Computed values

reaction Ir(EtCp)(cod)* → Ir(cyclo[C(CHCH3)CHCHCHCH])(cod)* + H* on Ir(211), cod: 1,5-cyclooctadiene by RPBE//rev-vdW-DF2 (remark: this method puts whole depositions too far uphill; an adsorbate's ring lies on the surface, and has nearly left its metal) => reaction energy with each species adsorbed separately -1.41 eV
adsorbate-free Ru(0001) surface, ordered monolayer of the thiol C6HF5S (R-SH → RS* + ½ H2, R = pentafluorophenyl), 3.17 × 10¹⁴ molecules/cm², 2 per cell by optB88-vdW on rev-vdW-DF2 geometries (remark: not checked against measurements; noisy by about 0.05 eV) => work function of the unfunctionalized surface 5.32 eV
amorphous In-Ga oxide (In:Ga = 1:2), Ga atom (bonded to 5 O; 3.37 Å from the defect) at interstitial H (charge +1; as a hydroxyl; nearest metals Ga at 2.3 Å, In at 2.7 Å, Ga at 3.1 Å, In at 3.3 Å and Ga at 3.3 Å) by r²SCAN (remark: such values missed their lab check; a learned potential made the glass) => ⁷¹Ga quadrupole coupling constant (C_Q) 14.7 MHz, electric field gradient asymmetry parameter 0.88
product complex of the gas-phase protolysis Co(EtCp)2 + N2H4 → Co(NH2NH)(EtCp) + EtCpH, doublet; EtCpH: 1-ethylcyclopentadiene by PW6B95-D3(BJ)//ωB97X-D3(BJ) (remark: not checked against measurements) => relative enthalpy ΔH at 298 K (isolated reactants taken as zero) 73.6 kJ mol⁻¹
gas-phase protolysis Ta(N(CH3)2)5 + N2H4 → Ta(N(CH3)2)4(NH2NH) + HN(CH3)2 by transition-state theory with Eckart tunneling on PW6B95-D3(BJ)//ωB97X-D3(BJ) (remark: the same calculation in ωB97M-V missed its lab check on rates) => log10 k at 100 °C (high-pressure limit, k in cm³ molecule⁻¹ s⁻¹) -19.1, log10 k at 200 °C (high-pressure limit, k in cm³ molecule⁻¹ s⁻¹) -18.4, log10 k at 300 °C (high-pressure limit, k in cm³ molecule⁻¹ s⁻¹) -17.9, log10 k at 400 °C (high-pressure limit, k in cm³ molecule⁻¹ s⁻¹) -17.4
TaN (P-62m), cleavage on the (11-20) plane, ε-phase structure, cut between atomic planes 1.58 Å apart, with N outermost on one side and Ta on the other by r²SCAN (remark: r2SCAN probably overstates the clean faces' magnetism) => traction at a rigid opening displacement of 1.05 Å 34.7 GPa, traction at a rigid opening displacement of 1.4 Å 18.4 GPa, traction at a rigid opening displacement of 1.9 Å 5.95 GPa, traction at a rigid opening displacement of 2.6 Å 1.95 GPa, traction at a rigid opening displacement of 3.6 Å 0.58 GPa
hydroxylated hexagonal La2O3(0001), with 10.0 OH per nm², surface O atom (bonded to H and 3 La; donating an H bond to O; 0.1 Å below the adsorbate-free surface's top heavy atom) beside the adsorbed product of the step O-H* + O-Hf(C5H5)(NMe2)2* → (O)2Hf(C5H5)(NMe2)* + HNMe2 (earlier: HfCp(NMe2)3 binds at O-H and loses NMe2 as HNMe2), coverage 0.83 per nm² by r2SCAN ΔSCF on r2SCAN+rVV10 geometries (remark: its lab check passed, but had no case like this; one of several forms of this termination; the surface is metastable, as it has a lower form; the product may have lower forms; a little less sure, as it converged slowly) => binding energy E_b of the oxygen 1s level with respect to the vacuum level of the surface without adsorbates (calibrated to one measured line) 533.96 eV
near-interface As vacancy in HfO2/GaAs(110), 5.0 Å from interface 1 toward the GaAs bulk, top (110) GaAs/HfO2 boundary, bonds to 4 Ga by HSE06 (remark: one site in one model; this method missed its lab check; includes rebonding) => configuration-coordinate difference ΔQ between the +1 and -1 charge states 15.3 amu^½ Å